First-principles data

1. P-4m2 AlInP2(112) [zincblende (110)] grown on P-43m Cu3NbSe4(110): r2SCAN+rVV10 work of separation 0.915 J/m², shortest distance across 2.19 Å, interface dipole 0.454 eV
2. P6_3/mmc Hf(0001) grown on P6_3mc CdSe(10-10): r2SCAN+rVV10 (remark: this method failed a lab check: work of separation) work of separation 2.07 J/m²
3. Ti4ZnGa3 (space group Fmmm): r2SCAN formation energy -0.47 eV per atom
4. ZrTaC2 (space group R-3m): r2SCAN bulk modulus 284 GPa
5. R-3m KTbS2(0001) on P6_3/mmc MoTe2(0001): r2SCAN+rVV10 with HSE06 band edges (remark: 4f levels left out) valence offset (film less substrate) 0.728 eV, conduction offset (film less substrate) 2.66 eV
6. Cmcm V2B3(010) grown on I-42m Cu2CdSnTe4(001): r2SCAN+rVV10 shortest distance across 2.13 Å, interface dipole -0.456 eV
7. Pnma CaZrO3(010) on P2_1/m ZrSe3(001): r2SCAN+rVV10 with HSE06 band edges valence offset (film less substrate) -1.01 eV, conduction offset (film less substrate) 3.67 eV
8. Fm-3m NaF(100) on Pm-3m BaZrO3(100): r2SCAN+rVV10 with HSE06 band edges valence offset (film less substrate) -2.84 eV, conduction offset (film less substrate) 1.32 eV
9. Pnma Co2Si(001) grown on Fm-3m Au(100), fit 4: r2SCAN+rVV10 work of separation 2.89 J/m², shortest distance across 2.40 Å, contact potential -0.386 eV
10. Fm-3m Au(100) grown on Pbcn MgTe2O5(010): r2SCAN+rVV10 (remark: this method failed a lab check: work of separation) work of separation 0.619 J/m²
11. I4_1/amd Sn(110) grown on P6_3/mmc Ta3AlC2(0001): r2SCAN+rVV10 work of separation 3.29 J/m², shortest distance across 2.86 Å, contact potential -0.565 eV
12. P6_3/mmc GaS(0001) covered by Fm-3m LaBi(100): r2SCAN+rVV10 with HSE06 band edges (remark: this method failed a lab check: a barrier's change between two metals on one substrate) electron barrier 0.190 eV, hole barrier 2.09 eV
13. Fd-3m Ca2Nb2O7(110) grown on Fm-3m CaF2(110): r2SCAN+rVV10 work of separation 0.972 J/m², shortest distance across 2.07 Å
14. Fe(110) in contact with GeO2(101) (rutile type): r2SCAN+rVV10 with HSE06 band edges electron barrier 0.511 eV
15. Fm-3m SrS(100) on Pbam PbZrO3(001): r2SCAN+rVV10 with HSE06 band edges valence offset (film less substrate) 1.08 eV, conduction offset (film less substrate) 0.965 eV
16. Fm-3m CaF2(111) on P42/mnm SnO2(100): r2SCAN+rVV10 with HSE06 band edges valence offset (film less substrate) -1.76 eV, conduction offset (film less substrate) 4.88 eV
17. Pnma CoB(110) on Fm-3m MgO(100): r2SCAN+rVV10 shortest distance across 2.00 Å, interface dipole 1.55 eV
18. P-3m1 Ge2As2Te5(0001) grown on C2/m As2Te3(001): r2SCAN+rVV10 work of separation 0.329 J/m², shortest distance across 3.29 Å, interface dipole -0.122 eV
19. I4/mcm Mo5Si3(100) grown on Im-3m Mo(100): r2SCAN+rVV10 work of separation 4.98 J/m², shortest distance across 2.45 Å, contact potential 0.550 eV
20. Pmc2_1 InGaN2(010) [wurtzite (10-10)] grown on R-3m NaTmS2(10-14), fit 2: r2SCAN+rVV10 work of separation 0.956 J/m², shortest distance across 2.28 Å, interface dipole 0.346 eV
21. P-6m2 WC(11-20) grown on P4_2/mbc SeO2(100): r2SCAN+rVV10 shortest distance across 2.05 Å, interface dipole -1.51 eV
22. Pnma HfSi(110) grown on I4/mmm VNi3(101): r2SCAN+rVV10 work of separation 4.54 J/m², shortest distance across 2.16 Å, contact potential -0.830 eV
23. Fd-3m SrPd2(100) on F-43m InP(110): r2SCAN+rVV10 with HSE06 band edges (remark: this method failed a lab check: a barrier's change between two metals on one substrate) electron barrier 0.547 eV, hole barrier 0.835 eV
24. F-43m SiGe(110) grown on P6_3/mmc CuAlO2(10-10): r2SCAN+rVV10 work of separation 1.03 J/m², shortest distance across 1.76 Å, interface dipole 0.651 eV
25. P3_121 GaAsO4(0001) covered by Fm-3m Au(111), fit 3: r2SCAN+rVV10 with HSE06 band edges (remark: this method failed a lab check: a barrier's change between two metals on one substrate) electron barrier 1.55 eV, hole barrier 3.76 eV
26. Pm-3n Nb3Ge(111) grown on R-3m CsICl2(0001), fit 2: r2SCAN+rVV10 shortest distance across 2.52 Å, interface dipole -1.60 eV
27. F-43m AlSb(110) on F-43m ScPtSb(110): r2SCAN+rVV10 with HSE06 band edges valence offset (film less substrate) -1.19 eV, conduction offset (film less substrate) -0.417 eV
28. Fm-3m Pt(111) grown on Pnnm Bi2O2S(110), fit 2: r2SCAN+rVV10 shortest distance across 2.16 Å, interface dipole 1.79 eV
29. P-3m1 La2O3(0001) on P6_3/mmc InGaO3(10-10), fit 2: r2SCAN+rVV10 with HSE06 band edges valence offset (film less substrate) 0.122 eV, conduction offset (film less substrate) 2.10 eV
30. I4/mmm Mn2Au(110) grown on R-3m RbSmSe2(10-14): r2SCAN+rVV10 shortest distance across 2.75 Å, interface dipole 1.67 eV
31. Fm-3m Au(100) grown on Cmcm Sr3Sn2O7(100): r2SCAN+rVV10 shortest distance across 2.49 Å, interface dipole 2.34 eV
32. R-3 CaSnO3(10-14) on Cmcm Sr2Ta2O7(010): r2SCAN+rVV10 with HSE06 band edges valence offset (film less substrate) 0.866 eV, conduction offset (film less substrate) 1.31 eV